First-principles data

According to DFT-PBEsol, ordered Fe₃Sn₀.₅Si₁.₅Pb in P3m1, trigonal (using the Fe₆SnGe₂Si₃ cell parameters) has a mean distance to the nearest neighbour of 2.345 Å and a mean distance from the Pb site to its 6 nearest neighbours of 2.497 Å. At the rev-vdW-DF2 level, ordered CrSe₀.₅Te₀.₅ in P4mm, tetragonal (+2.4% strain along [100], no Poisson relaxation) shows a mean distance to the nearest neighbour of 2.475 Å, a shortest distance from Cr to its first shell of neighbours of 2.430 Å and a longest distance from Cr to its first shell of neighbours of 2.609 Å. At the DFT (r2SCAN) level, Sn2TeS in P4/mmm (on the lattice of Pb2TeS) shows a mean distance to the nearest neighbour of 3.141 Å and a mean distance from the Sn site to its 6 nearest neighbours of 3.145 Å. According to DFT-PBE, an isolated sheet of Pt1 S4 Se2 Sn2 (biaxially strained in plane by -0.8%) has a mean distance to the nearest neighbour of 2.498 Å, a height between the outermost atoms of 3.038 Å, a shortest distance from Se to its first shell of neighbours of 2.526 Å and a longest distance from Se to its first shell of neighbours of 2.702 Å. According to DFT-PBEsol, O6 Ru1 Sn1 Sr2 in I4/m, tetragonal (ε_biax = +1.6% in the (001) plane, all other strains zero) has a mean distance to the nearest neighbour of 2.125 Å, a shortest distance from Sn to its first shell of neighbours of 2.078 Å and a longest distance from Sn to its first shell of neighbours of 2.084 Å. According to DFT-PBEsol, Hf1 O8 Si1 Zr2 in Pmm2, orthorhombic (using the HfZr₂TiO₈ cell parameters) has a mean distance to the nearest neighbour of 2.000 Å and a mean distance from the Si site to its 4 nearest neighbours of 1.938 Å. According to DFT-PBEsol, Ag1 Fe1 O4 Pd2 in C2/m, monoclinic (ε_biax = -3% in the (001) plane, all other strains zero) has a mean distance to the nearest neighbour of 1.900 Å, a shortest distance from Fe to its first shell of neighbours of 1.853 Å and a longest distance from Fe to its first shell of neighbours of 1.858 Å. At the DFT-PBEsol level, Cu2In2S3Se in C2 (+1% uniaxial strain along [010], other dimensions held) shows a mean distance to the nearest neighbour of 2.353 Å, a shortest distance from In to its first shell of neighbours of 2.500 Å and a longest distance from In to its first shell of neighbours of 2.597 Å. According to DFT-PBE, Co1 Pd2 Pt1 Si4 in Pm, monoclinic (using the CoPtNi₂Si₄ cell parameters) has a mean distance to the nearest neighbour of 2.312 Å and a mean distance from the Pd site to its 10 nearest neighbours of 2.569 Å. At the DFT-PBE level, Ag1 Mo4 in Fmmm, orthorhombic (+3% strain along [010], no Poisson relaxation) shows a mean distance to the nearest neighbour of 2.710 Å, a shortest distance from Mo to its first shell of neighbours of 2.693 Å and a longest distance from Mo to its first shell of neighbours of 3.353 Å. At the DFT-PBEsol level, Au1 Cs2 O4 in I4/mmm, tetragonal (using the Cs₂AuF₄ cell parameters) shows a mean distance to the nearest neighbour of 2.340 Å and a mean distance from the O site to its first shell of neighbours of 2.188 Å. At the DFT-PBE level, Fe4 Ni3 Pt1 in C2/m, monoclinic (ε_biax = +1.5% in the (001) plane, all other strains zero) shows a mean distance to the nearest neighbour of 2.519 Å, a shortest distance from Fe to its first shell of neighbours of 2.492 Å and a longest distance from Fe to its first shell of neighbours of 2.676 Å. At the DFT-PBEsol level, ordered Ge₀.₅Si₂Sn₀.₅C₂ in Imm2, orthorhombic (ε_biax = +3% in the (001) plane, all other strains zero) shows a mean distance to the nearest neighbour of 2.023 Å, a shortest distance from Sn to its first shell of neighbours of 2.173 Å and a longest distance from Sn to its first shell of neighbours of 2.189 Å. At the DFT-PBE level, rock-salt TiN (+1.5% strain along [111], no Poisson relaxation) shows a mean distance to the nearest neighbour of 2.135 Å, a shortest distance from Ti to its first shell of neighbours of 2.135 Å and a longest distance from Ti to its first shell of neighbours of 2.135 Å. At the DFT-PBEsol level, Ag3Cu3Sn2 in Pm (+4.5% shear strain between [010] and [100]) shows a mean distance to the nearest neighbour of 2.721 Å, a shortest distance from Ag to its first shell of neighbours of 2.693 Å and a longest distance from Ag to its first shell of neighbours of 3.128 Å. At the DFT-PBE level, Mo3 N4 Ta3 in P4mm, tetragonal (under +4.5% shear between [110] and [001]) shows a mean distance to the nearest neighbour of 2.170 Å, a shortest distance from Ta to its first shell of neighbours of 2.172 Å and a longest distance from Ta to its first shell of neighbours of 2.284 Å. According to DFT-PBE, ω-Ti (ε_biax = +3% in the (10-10) plane, all other strains zero) has a mean distance to the nearest neighbour of 2.734 Å, a shortest distance from Ti to its first shell of neighbours of 2.642 Å and a longest distance from Ti to its first shell of neighbours of 3.072 Å. At the DFT-PBEsol level, spinel MgGa₂O₄ (ε_biax = -3% in the (001) plane, all other strains zero) shows a mean distance to the nearest neighbour of 1.933 Å, a shortest distance from O to its first shell of neighbours of 1.922 Å and a longest distance from O to its first shell of neighbours of 1.983 Å. According to DFT (r2SCAN), RbPt2S3 in R-3m (on the lattice of KPt2S3) has a mean distance to the nearest neighbour of 2.502 Å and a mean distance from the Rb site to its 6 nearest neighbours of 3.337 Å. At the DFT-PBEsol level, Chevrel-phase Mo₆InSe₈ (ε_biax = +2% in the (0001) plane, all other strains zero) shows a mean distance to the nearest neighbour of 2.555 Å, a shortest distance from Se to its first shell of neighbours of 2.504 Å and a longest distance from Se to its first shell of neighbours of 2.730 Å. At the DFT-PBE level, rhombohedral KNbO₃ in R3m, rhombohedral (ε_biax = +1.6% in the (0001) plane, all other strains zero) shows a mean distance to the nearest neighbour of 2.068 Å, a shortest distance from O to its first shell of neighbours of 1.887 Å and a longest distance from O to its first shell of neighbours of 1.887 Å. At the DFT-PBE level, ordered Cs₀.₅K₀.₅Cl₀.₅I₀.₅ in R3m, rhombohedral (under +1.12% shear between [1-100] and [0001]) shows a mean distance to the nearest neighbour of 3.425 Å, a shortest distance from K to its first shell of neighbours of 3.320 Å and a longest distance from K to its first shell of neighbours of 3.568 Å. At the DFT-PBEsol level, B1 HfN (remark: doubtful) shows a mean distance to the nearest neighbour of 2.253 Å and a mean distance from the Hf site to its 6 nearest neighbours of 2.253 Å. According to DFT-PBEsol, In1 N4 Sc2 Y1 in I4/mmm, tetragonal (+2.25% strain along [100], no Poisson relaxation) has a mean distance to the nearest neighbour of 2.302 Å, a shortest distance from Sc to its first shell of neighbours of 2.301 Å and a longest distance from Sc to its first shell of neighbours of 2.373 Å. According to DFT-PBE, Ir1 O4 Ti1 in Pmmm, orthorhombic (+2% strain along [010], no Poisson relaxation) has a mean distance to the nearest neighbour of 1.995 Å, a shortest distance from O to its first shell of neighbours of 1.988 Å and a longest distance from O to its first shell of neighbours of 2.019 Å. According to DFT-PBEsol, YBaCuRuO5 in P4mm (+1.6% biaxial strain in the (001) plane, other dimensions held) has a mean distance to the nearest neighbour of 2.116 Å, a shortest distance from Y to its first shell of neighbours of 2.359 Å and a longest distance from Y to its first shell of neighbours of 2.500 Å. According to DFT-PBEsol, Sc4 Se1 Te2 in R-3m, rhombohedral (ε_biax = -3% in the (0001) plane, all other strains zero) has a mean distance to the nearest neighbour of 2.765 Å, a shortest distance from Sc to its first shell of neighbours of 2.634 Å and a longest distance from Sc to its first shell of neighbours of 3.164 Å. At the DFT-PBE level, C1 Ge3 in P3m1, trigonal (under +1.12% shear between [11-20] and [1-100]) shows a mean distance to the nearest neighbour of 2.165 Å, a shortest distance from C to its first shell of neighbours of 2.007 Å and a longest distance from C to its first shell of neighbours of 2.205 Å. At the DFT-PBEsol level, Ge2 Ti1 V1 in Cmmm, orthorhombic (using the TiNbGe₂ cell parameters) shows a mean distance to the nearest neighbour of 2.594 Å and a mean distance from the V site to its 12 nearest neighbours of 2.837 Å. At the DFT-PBE level, Co3 Fe1 in P-3m1, trigonal (using the Co₃Al cell parameters) shows a mean distance to the nearest neighbour of 2.486 Å and a mean distance from the Fe site to its 12 nearest neighbours of 2.546 Å. At the DFT-PBE level, V2 W1 in Fd-3m, cubic (using the TaV₂ cell parameters) shows a mean distance to the nearest neighbour of 2.667 Å and a mean distance from the W site to its 16 nearest neighbours of 2.990 Å. At the DFT-PBE level, InAlTe2 in R-3m (+2.4% uniaxial strain along [11-20], other dimensions held) shows a mean distance to the nearest neighbour of 2.979 Å, a shortest distance from Al to its first shell of neighbours of 2.848 Å and a longest distance from Al to its first shell of neighbours of 2.893 Å.